MACE-MPA-0 (machine-learned potential) predicts that Ca2Co3Pt [R-3m] (remark: without LO-TO splitting) has a highest-frequency Γ mode without LO–TO splitting of 203 cm⁻¹. HSE03 predicts that AgPtPd2 [P4/mmm] has a calculated bandgap of 0.00 eV. r2SCAN+D3(BJ) gives BaMnAs [P4/nmm] (remark: doubtful: it relaxed to a cell whose proportions differ from the given one's by over 8%) an electronic density of states near the Fermi level (within about 0.2 eV) of 0.276 states/eV per atom, a degree of spin polarisation around EF of -62.81 % and a maximum spin magnetic moment on a single atom of 4.186 μB. r2SCAN gives Cs2Pd2PtSe4 [Fmmm] a d_max from Cs to its first coordination shell of 4.353 Å. PBEsol predicts that VNO [I41md] (remark: without LO-TO splitting) has a highest-frequency Γ mode without LO–TO splitting of 836 cm⁻¹. PBEsol gives TiPtAu [P4/nmm] a K0 of 200 GPa. r2SCAN+SOC gives ReIr5 [Cmmm] ((001)-plane biaxial strain: -1.5%) a calculated bandgap of 0.00 eV. LDA gives Ga4BiSb3 [P-43m] an electronic density of states near the Fermi level (within about 0.4 eV) of 0.050 states/eV per atom and a mixing enthalpy with respect to F-43m GaSb and F-43m GaBi of 4.868 meV per atom. HSEsol gives MgAg5 [P-62m] a V/N of 17.1 A^3/atom. PBEsol gives Al2PSb [R3m] (at 2 GPa) (remark: without LO-TO splitting) a highest-frequency Γ mode without LO–TO splitting of 441 cm⁻¹. HSE06 predicts that TiPt6Si4 [P-6m2] (remark: without LO-TO splitting) has a highest-frequency Γ mode without LO–TO splitting of 480 cm⁻¹. r2SCAN gives AuAlSeS [P2] a formation energy of -0.70 eV per atom. HSE06 predicts that RbVOBr3Cl [P1] has a calculated bandgap of 2.10 eV. HSE06 predicts that ScNiCoIn [F-43m] (on the lattice of ScIrCoIn) has an electronic density of states near the Fermi level (within about 0.2 eV) of 0.336 states/eV per atom, a degree of spin polarisation around EF of 16.93 % and a maximum spin magnetic moment on a single atom of 1.741 μB. BLYP predicts that BaSn2Te3 [P-3m1] has a V/N of 39.4 A^3/atom. vdW-DF3-opt1 predicts that BaIn2Se2Te2 [Cccm] has a V/N of 34.1 A^3/atom. LC-ωPBE predicts that B2NP [P3m1] has a calculated lowest direct band-gap energy E_dir of 7.050 eV. PBEsol gives Zn2SeTe [Pmn21] a lowest optical-branch frequency at the BZ center (negative for an imaginary mode) of 49.45 cm⁻¹. PET-OMAD-S (machine-learned potential) predicts that InGa2Sb3 [P63mc] has a formation energy of -0.09 eV per atom. LDA gives NiSi2P3 [Imm2] an electronic density of states near the Fermi level (within about 0.2 eV) of 0.228 states/eV per atom. PBEsol predicts that TaNi2Cu [I4/mmm] has an elastic Debye temperature θD of 365.3 K. CHGNet 0.3.0 (machine-learned potential) predicts that AlGe2Sb [I-42d] (+1.6% biaxial strain in the (001) plane, other dimensions held) (remark: doubtful: it relaxed to a cell whose proportions differ from the given one's by over 8%; without LO-TO splitting) has a highest-frequency Γ mode without LO–TO splitting of 271 cm⁻¹. LDA predicts that Cs2SrMnBr6 [P-3m1] (remark: doubtful: it includes the strain energy of another functional's geometry) has a formation energy of -1.77 eV per atom. AM05 predicts that TiTaCoAl5 [P4/mmm] (with the lattice vectors of TiTaNbAl5) has an electronic density of states near the Fermi level (within about 0.2 eV) of 0.818 states/eV per atom, a degree of spin polarisation around EF of -9.26 % and a maximum spin magnetic moment on a single atom of 1.325 μB.